Computed values

| compound | space group | theory | result |
|---|---|---|---|
| C18H20MnN4O6S2 | P-1 | r2SCAN+rVV10 | valence-band effective DOS at room temperature 5.1e+20 cm^-3; splitting between the top valence band and the next same-spin band 0.25 eV; depth of the opposite-spin valence-band top below the VBM 1.55 eV |
| tetragonal Sr2Pt4AgGa3 | P-4m2, tetragonal | r2SCAN | average volume per atom 20 Å3/atom |
| orthorhombic Ca2MgAu9Zn2 | C222, orthorhombic | r2SCAN | number of 5d electrons per gold atom in filled states 9.8; occupied Au 5d band center relative to the Fermi level -4.64 eV; number of 3d electrons per zinc atom in filled states 10; occupied Zn 3d band center relative to the Fermi level -7.59 eV |
| hexagonal Cs2NaGaF6 | - | r2SCAN | average Bader charge of Cs 0.92 e; average Bader charge of Na 0.90 e; average Bader charge of Ga 2.17 e; average Bader charge of F -0.82 e |
| orthorhombic Sr5Ta5O17 | Pnnm, orthorhombic | r2SCAN | N(EF) 0.088 per eV per atom |
| YMgRhPt | F-43m | r2SCAN | Mg–Rh nearest-neighbor distance 2.86 angstrom; Y–Pt nearest-neighbor distance 2.86 angstrom; Y–Rh nearest-neighbor distance 2.86 angstrom |
| TlGdW2O8 | C2/c | r2SCAN | splitting between the top valence band and the next same-spin band 0.08 eV |
| SrLaRh4 | F-43m | r2SCAN | average Bader charge of Sr 1.26 e; average Bader charge of La 1.42 e; average Bader charge of Rh -0.67 e |
| tetragonal FrCuBr2 | P42/m, tetragonal | r2SCAN+rVV10 | electron density-of-states effective mass 0.42 mₑ; conduction-band effective DOS at room temperature 6.9e+18 cm^-3; energy difference between the first and second conduction bands 1.67 eV; hole effective mass mp* 23 mₑ; mdh* 19 mₑ; valence-band effective DOS at room temperature 2.1e+21 cm^-3 |
| trigonal Cr3SCl7 | P3m1, trigonal | r2SCAN+U+rVV10 | computed minimum vertical gap between the valence and conduction bands 2.22 eV |
| rhombohedral FrCr(SeO4)2 | R-3, rhombohedral | HSE06 | largest sphere-integrated Cr moment magnitude 2.47 Bohr magnetons |
| tetragonal CaF | P4/nmm, tetragonal | r2SCAN+rVV10 | unscreened Drude ħω_p 3.58 eV; lowest of the three principal unscreened plasma energies 0.59 eV; first (lowest) plasmon energy 2.76 eV; onset of interband transitions 4.51 eV; transparency window width above the plasmon energy 1.75 eV; plasmonic quality factor −ε1/ε2 at 633 nm 0.04 |